DFT results

| Compound | Space group | Case | Theory | Remark | Result |
|---|---|---|---|---|---|
| Au diffusion along the coincidence interface of Cu(111) with Si-terminated 3C-SiC(111) | - | near-coincidence 13:9 cell, rotated through 13.9°, SiC layer under -1.4% and -1.4% in-plane strain | RPBE | the same calculation in r2SCAN missed its lab check; an idealized interface | energy barrier for migration along [1̄01] of the pair formed by Au on a Cu site and a Cu vacancy 0.75 eV; energy barrier for migration along [12̄1] of the pair formed by Au on a Cu site and a Cu vacancy 0.75 eV |
| hydroxylated h-La₂O₃(0001) with 10.0 OH nm⁻² | - | C atom (in C7H11NZr; bonded to H, 2 C and Zr; one of 5 alike) of the adsorbed product of the step O-H* + O-Zr(C5H5)(NMe2)2* → (O)2Zr(C5H5)(NMe2)* + HNMe2 (earlier: ZrCp(NMe2)3 binds at O-H and loses NMe2 as HNMe2), at a coverage of 0.83/nm² | HSE06 ΔSCF on r2SCAN+rVV10 geometries | not checked against measurements; one of several forms of this termination; the surface is metastable, as it has a lower form; the product may have lower forms; a little less sure, as it converged slowly | C 1s core-level shift (CLS) vs. C bonded to H, 2 C and Zr in gas-phase ZrCp(NMe2)3 -1.66 eV |
| In-Ga-Zn oxide (amorphous, 5:1:6 metal atomic ratio) | - | Zn atom (bonded to 4 O; 3.65 Å from the defect) at an O vacancy holding one H (charge -1; as H on metal; the missing O was bonded to 2 In and 1 Ga; nearest metals Ga at 1.6 Å, In at 1.7 Å, In at 2.4 Å, Zn at 3.3 Å and Zn at 3.7 Å) | HSE06 on r2SCAN geometries | such values missed their lab check; a learned potential made the glass; it may ionize in a larger cell; metals trap two of the electrons, and in HSE06 such forms are almost never as stable as charge +1 | QCC C_Q for Zn-67 18.8 MHz |
| wurtzite AlN | P63mc | Mg on Al's site next to interstitial H, net spin 1 μB at charge +1 and 0 μB at charge 0 | r2SCAN | one charge would lose its carrier to a band; such values missed their lab check | ħΩ (charge +1, +1/0 configuration coordinate) 42 meV; reorganization energy in charge state 0, from the optimized geometry of charge state +1 0.36 eV; Huang–Rhys factor in charge state 0, starting from the geometry of charge state +1 4.3; ħΩ (charge 0, +1/0 configuration coordinate) 63 meV; emission FWHM at 0 K for electron capture in charge state +1 0.46 eV |